- InMo₄Ti₅ [P4/mmm, tetragonal]: DFT-r2SCAN ρ × λ (worst axis) 26.8 ×10⁻¹⁶ Ω m²
- Ni₂Y₂Zn₃ [C2/m, monoclinic]: DFT-r2SCAN ρ × λ (worst axis) 23.4 ×10⁻¹⁶ Ω m²
- O₉P₃Zn [Cc, monoclinic]: DFT-r2SCAN ρ × λ (worst axis) 213 ×10⁻¹⁶ Ω m², transport spin polarisation -100 %
- AsRhY [P2₁/m, monoclinic]: DFT-r2SCAN ρ × λ (worst axis) 61.0 ×10⁻¹⁶ Ω m²
- AlCCrTa [P6₃mc, hexagonal]: DFT-r2SCAN ρ × λ (worst axis) 51.9 ×10⁻¹⁶ Ω m²
- Sc2CoGe3 [Cm]: DFT-r2SCAN ρ × λ (worst axis) 28.9 ×10⁻¹⁶ Ω m²
- Au₅Cu₂Zn₂ [C2/m, monoclinic]: DFT-r2SCAN ρ × λ (worst axis) 12.8 ×10⁻¹⁶ Ω m²
- NiPt₆Zn₅ [Immm, orthorhombic]: DFT-r2SCAN ρ × λ (worst axis) 31.1 ×10⁻¹⁶ Ω m²
- MoRh2Pd [Pmmn]: DFT-r2SCAN ρ × λ (worst axis) 19.6 ×10⁻¹⁶ Ω m²
- CoGe₂La [Cmmm, orthorhombic]: DFT-r2SCAN ρ × λ (worst axis) 90.7 ×10⁻¹⁶ Ω m²
- IrRu₅V₄ [C2/m, monoclinic]: DFT-r2SCAN ρ × λ (worst axis) 26.4 ×10⁻¹⁶ Ω m²
- RuScTi₂ [Immm, orthorhombic]: DFT-r2SCAN ρ × λ (worst axis) 17.7 ×10⁻¹⁶ Ω m²
- As₂S₃SbY₆ [C2/m, monoclinic]: DFT-r2SCAN ρ × λ (worst axis) 25.9 ×10⁻¹⁶ Ω m²
- As₃Mn₃NiRh₂ [Amm2, orthorhombic]: DFT-r2SCAN ρ × λ (worst axis) 55.7 ×10⁻¹⁶ Ω m²
- Ba₂Ir₃PdSn₄ [P4̄m2, tetragonal]: DFT-r2SCAN ρ × λ (worst axis) 66.7 ×10⁻¹⁶ Ω m²
- Ge₅Rh₃Y₂ [Ibam, orthorhombic]: DFT-r2SCAN ρ × λ (worst axis) 32.8 ×10⁻¹⁶ Ω m², transport spin polarisation 3 %